Simulation summary

r2SCAN+rVV10 gives Ca4BiAs2 (I-42d) a states at Fermi level with spin-orbit coupling of 0.52 per eV per atom.
r2SCAN gives rhombohedral La2Zn15In2 (R-3m) a volume of 17.2 Å³ per atom.
r2SCAN predicts that GdPdIn (P-62m) (remark: metallic, and in good metals electrons carry most of the heat) has a bulk over shear modulus of 2.81, a longitudinal sound speed of 3.80 km/s, a transverse sound speed of 1.87 km/s, a mean sound speed of 2.10 km/s, a Debye temperature of 222 K and a minimum lattice thermal conductivity of 0.53 W/(m K).
r2SCAN gives monoclinic TlNpO4 (C2/c) a net magnetic moment of 0.00 μB per atom.
r2SCAN predicts that Ti2Mn12P7 (P-6) (remark: metallic, and in good metals electrons carry most of the heat) has a bulk over shear modulus of 1.38, a longitudinal sound speed of 6.26 km/s, a transverse sound speed of 3.80 km/s, a mean sound speed of 4.20 km/s, a Debye temperature of 538 K and a minimum lattice thermal conductivity of 1.4 W/(m K).
HSE06 gives monoclinic Sr2ZnBiN (P21/m) a calculated band gap of 0.73 eV.
r2SCAN+rVV10 predicts that K4InNp3Se8 (R-3m) has a plasma frequency of 0.51 eV, a rms Fermi velocity of 1.72 ×10⁵ m/s, a resistivity times mean free path of 476 ×10⁻¹⁶ Ω m², a lowest plasma frequency of 0.24 eV, a highest plasma frequency of 0.60 eV and a resistivity times mean free path along best axis of 345 ×10⁻¹⁶ Ω m².
r2SCAN+U predicts that orthorhombic Co2OF3 (Cmcm) has an electron density of states mass of 8.0 m_e, an effective density of conduction states at 300 K of 5.7e+20 per cm³, a distance to the next conduction band of its spin of 0.00 eV, a distance to the conduction bottom of the other spin of 2.24 eV, a hole mass of 9.8 m_e and a hole density of states mass of 8.4 m_e.
r2SCAN predicts that orthorhombic Bi6O7Cl3F (Pnma) has a nearest neighbours (Bi–O) of 2.14 Å, a nearest neighbours (Bi–F) of 2.33 Å and a nearest neighbours (Bi–Cl) of 3.11 Å.
r2SCAN gives tetragonal CoGa5 (I4/mcm) a shear modulus of 41.4 GPa, a Young's modulus of 109 GPa, a Poisson ratio of 0.31, a density of 7.24 g/cm³, a hydrostatic bulk modulus of 92.1 GPa and a universal anisotropy index of 0.64.
r2SCAN gives rhombohedral NaCa3IrO6 (R-3c) an electrons per atom (filled shells, Ir 5d) of 6.4, a band centre from the valence band top (filled shells, Ir 5d) of -4.62 eV, an electrons per atom (filled shells, O 2p) of 5.2 and a band centre from the valence band top (filled shells, O 2p) of -3.31 eV.
r2SCAN+U predicts that triclinic La5NiRe3O16 (P-1) has an electrons per atom (filled shells, Re 5d) of 4.3, a band centre from the valence band top (filled shells, Re 5d) of -5.45 eV, an electrons per atom (filled shells, O 2p) of 4.8 and a band centre from the valence band top (filled shells, O 2p) of -4.56 eV.